GGA-PBE predicts that neutral V_C (next to 6 Ta) in ordered Ta0.75Nb0.25C (Pm-3m) (32-atom cell) has a mean radial displacement of the defect's first coordination shell (positive outward) of 0.061 Å and a largest displacement of a host atom of 0.061 Å.

GGA-PBEsol predicts that a neutral Rb vacancy (12-fold site) in Rb3Cr2Cl9 (P63/mmc) (28-atom cell) has a mean radial displacement of the defect's first coordination shell (positive outward) of 0.002 Å and a largest displacement of a host atom of 0.196 Å.

GGA-PBEsol predicts that a neutral In vacancy in Sc3In2N5 (C2/m) (30-atom cell) has a mean radial displacement of the defect's first coordination shell (positive outward) of 0.119 Å and a largest displacement of a host atom of 0.150 Å.

GGA-PBEsol predicts that neutral V_N (site 2 of 4) in ordered Sc0.875Al0.125N (C2/m) (32-atom cell) has a mean radial displacement of the defect's first coordination shell (positive outward) of 0.076 Å and a largest displacement of a host atom of 0.124 Å.

GGA-PBE predicts that a neutral P-on-As antisite in In2PAs (R3m) (28-atom cell) has a mean radial displacement of the defect's first coordination shell (positive outward) of -0.067 Å and a largest displacement of a host atom of 0.068 Å.

GGA-PBE gives neutral V_O (site 4 of 5) in ordered Cd0.2Zn0.8O (Cm) (30-atom cell) a mean radial displacement of the defect's first coordination shell (positive outward) of -0.155 Å and a largest displacement of a host atom of 0.198 Å.

GGA-PBE predicts that a neutral Nb vacancy in TiNb2MoN4 (P-6m2) (32-atom cell) has a mean radial displacement of the defect's first coordination shell (positive outward) of 0.036 Å and a largest displacement of a host atom of 0.175 Å.

r²SCAN gives neutral Hf_Zr in ordered Hf0.25Ti0.25Zr0.5O2 (I-42m) (48-atom cell) a mean radial displacement of the defect's first coordination shell (positive outward) of -0.011 Å and a largest displacement of a host atom of 0.011 Å.

r²SCAN predicts that neutral V_O (site 2 of 4) in WRu3O8 (Pmmm) (24-atom cell) has a mean radial displacement of the defect's first coordination shell (positive outward) of 0.038 Å.

GGA-PBEsol gives neutral V_S in Bi2O2S (I4/mmm) (25-atom cell) a mean radial displacement of the defect's first coordination shell (positive outward) of 0.015 Å and a largest displacement of a host atom of 0.060 Å.

PBE+D3(BJ) predicts that neutral Ga_S (site 2 of 4) in In3Ga9Te2SeS9 (P31m) (24-atom cell) has a mean radial displacement of the defect's first coordination shell (positive outward) of 0.052 Å and a largest displacement of a host atom of 0.269 Å.

GGA-PBEsol predicts that neutral V_O (next to 1 Mg and 3 Zn) in ordered Mg0.25Cd0.25Zn0.5O (P3m1) (32-atom cell) has a mean radial displacement of the defect's first coordination shell (positive outward) of -0.076 Å and a largest displacement of a host atom of 0.098 Å.

GGA-PBE predicts that a neutral As vacancy (site 2 of 2) in Al4PAs3 (Amm2) (32-atom cell) has a mean radial displacement of the defect's first coordination shell (positive outward) of -0.215 Å and a largest displacement of a host atom of 0.586 Å.

GGA-PBE predicts that neutral V_Sr (12-fold site) in Ruddlesden–Popper Sr3Ti2O7 (24-atom cell) has a mean radial displacement of the defect's first coordination shell (positive outward) of 0.031 Å and a largest displacement of a host atom of 0.067 Å.

rev-vdW-DF2 predicts that neutral Vac_V in MoVTe4 (P-6m2) (24-atom cell) has a mean radial displacement of the defect's first coordination shell (positive outward) of 0.030 Å and a largest displacement of a host atom of 0.050 Å.

GGA-PBEsol predicts that neutral V_Mg (next to 4 Ga and 4 K) in K2Mg3Ga3 (R3m) (32-atom cell) has a mean radial displacement of the defect's first coordination shell (positive outward) of -0.135 Å and a largest displacement of a host atom of 0.648 Å.

LDA predicts that neutral V_W in PbWO4 (C2/c) (24-atom cell) has a mean radial displacement of the defect's first coordination shell (positive outward) of 0.878 Å and a largest displacement of a host atom of 1.063 Å.

GGA-PBEsol predicts that neutral V_O (site 2 of 2) in four-layer hexagonal BaRuO3 (40-atom cell) has a mean radial displacement of the defect's first coordination shell (positive outward) of -0.072 Å and a largest displacement of a host atom of 0.198 Å.

GGA-PBE gives neutral V_Ga (site 5 of 5) in InGa5N6 (P3m1) (36-atom cell) a mean radial displacement of the defect's first coordination shell (positive outward) of 0.268 Å and a largest displacement of a host atom of 0.283 Å.

LDA predicts that a neutral Si-on-Ni antisite in Ti2RuNiSi2 (R-3m) (24-atom cell) has a mean radial displacement of the defect's first coordination shell (positive outward) of 0.101 Å and a largest displacement of a host atom of 0.159 Å.

GGA-PBEsol predicts that neutral V_N (next to 2 Sc and 4 Y) in Y3Sc4GaN8 (Pmmm) (32-atom cell) has a mean radial displacement of the defect's first coordination shell (positive outward) of 0.060 Å and a largest displacement of a host atom of 0.159 Å.

GGA-PBEsol gives neutral V_As (site 2 of 5) in ordered In0.2Ga0.8As0.5Sb0.5 (P1) (40-atom cell) a mean radial displacement of the defect's first coordination shell (positive outward) of -0.212 Å and a largest displacement of a host atom of 0.792 Å.

GGA-PBEsol gives neutral V_Al in fluorite-type Al2Cu (Fm-3m) (24-atom cell) a mean radial displacement of the defect's first coordination shell (positive outward) of 0.024 Å and a largest displacement of a host atom of 0.033 Å.

GGA-PBE predicts that neutral Sn_Ge (site 1 of 2) in ordered Sn0.25Ge0.5Si0.25O2 (Cmm2) (24-atom cell) has a mean radial displacement of the defect's first coordination shell (positive outward) of 0.094 Å and a largest displacement of a host atom of 0.122 Å.

r2SCAN+D3(BJ) predicts that a neutral S-on-Mo antisite (next to 2 S and 4 Se) in WMo3S6Se2 (Pmm2) (24-atom cell) has a mean radial displacement of the defect's first coordination shell (positive outward) of 0.036 Å and a largest displacement of a host atom of 0.121 Å.

GGA-PBEsol gives neutral V_Sc in ScInAl2O6 (R3) (40-atom cell) a mean radial displacement of the defect's first coordination shell (positive outward) of 0.155 Å and a largest displacement of a host atom of 0.472 Å.

GGA-PBEsol gives neutral V_Te (site 1 of 3) in ordered GeS0.4Te0.6 (Cm) (30-atom cell) a mean radial displacement of the defect's first coordination shell (positive outward) of -0.303 Å and a largest displacement of a host atom of 0.911 Å.

GGA-PBEsol gives neutral V_Zr in ZrSiTe (P4/nmm) (24-atom cell) a mean radial displacement of the defect's first coordination shell (positive outward) of -0.071 Å and a largest displacement of a host atom of 0.133 Å.

r²SCAN gives neutral V_As in chalcopyrite BeSiAs2 (32-atom cell) a mean radial displacement of the defect's first coordination shell (positive outward) of 0.065 Å and a largest displacement of a host atom of 0.387 Å.

GGA-PBEsol predicts that neutral Zn_Mg in ordered Mg0.5Zn0.5O (P3m1) (under -1.5% of biaxial strain in the (0001) plane, 36-atom cell) has a mean radial displacement of the defect's first coordination shell (positive outward) of 0.011 Å and a largest displacement of a host atom of 0.019 Å.

GGA-PBEsol predicts that a neutral Tm vacancy in RbTmS2 (R-3m) (28-atom cell) has a mean radial displacement of the defect's first coordination shell (positive outward) of 0.236 Å and a largest displacement of a host atom of 0.259 Å.

GGA-PBE gives neutral Si_C (next to 3 Mo and 1 Si) in MoSi2C3 (P3m1) (24-atom cell) a mean radial displacement of the defect's first coordination shell (positive outward) of 0.336 Å and a largest displacement of a host atom of 0.361 Å.